Computed values

r2SCAN with HSE06 band edges gives amorphous Al2O3 covered by Pt3Be (remark: a learned potential made the glass; doubtful) a p-type Schottky barrier of 3.16 eV. r2SCAN with hybrid band edges predicts that amorphous Mg2Y2O5 deposited on 4H-SiC (remark: a learned potential made the glass) has a valence-band offset ΔEv (hole barrier) of 2.53 eV. r2SCAN with HSE06 band edges gives amorphous HfO2 covered by AuCo (remark: a learned potential made the glass; doubtful) a p-type Schottky barrier of 3.23 eV. r2SCAN with HSE06 band edges predicts that amorphous ZrO2 covered by Be3Hf (remark: a learned potential made the glass; doubtful) has a p-type Schottky barrier of 4.24 eV. r2SCAN with HSE06 band edges gives Pt3Al on amorphous HfO2 (remark: a learned potential made the glass; doubtful) a p-type Schottky barrier of 3.11 eV. r2SCAN with HSE06 band edges predicts that amorphous HfO2 covered by Ba3Au (remark: a learned potential made the glass; doubtful) has a p-type Schottky barrier of 4.62 eV. r2SCAN with HSE06 band edges gives BaHf on amorphous ZrO2 (remark: a learned potential made the glass; doubtful) a p-type Schottky barrier of 4.38 eV. r2SCAN with HSE06 band edges predicts that BaMg on amorphous HfSiO4 (remark: a learned potential made the glass; doubtful) has a p-type Schottky barrier of 5.16 eV. r2SCAN with HSE06 band edges gives Sb3Al on amorphous Al2O3 (remark: a learned potential made the glass; doubtful) a p-type Schottky barrier of 4.07 eV. r2SCAN with hybrid band edges gives amorphous La0.6Al0.4O0.91N0.39 deposited on 4H-SiC (remark: a learned potential made the glass) a valence-band offset ΔEv (hole barrier) of 0.475 eV. r2SCAN with HSE06 band edges gives TiSi3 on amorphous Al2O3 (remark: a learned potential made the glass; doubtful) a p-type Schottky barrier of 4.21 eV. r2SCAN+rVV10 with HSE06 band edges predicts that PtCoO2(0001)/Bi2GeTe4(0001) (remark: this method failed a lab check: a barrier's change between two metals on one substrate) has a p-type Schottky barrier of 0.694 eV.